DFT results

Ca2Ga2SiO6(OH)2 (I-42m); r²SCAN; high-frequency relative permittivity: 2.88; lattice contribution to the static dielectric constant: 4.64; RI: 1.70; birefringence magnitude: 0.000; reflectivity below the band gap: 0.067; high-frequency polarizability α_∞: 16.3 Å³ per formula unit
indium telluride In2Te3 (Imm2); r2SCAN and r2SCAN+rVV10; high-frequency relative permittivity: 9.20; lattice contribution to the static dielectric constant: 3.59; RI: 3.03; birefringence magnitude: 0.009; reflectivity below the band gap: 0.254; high-frequency polarizability α_∞: 31.5 Å³ per formula unit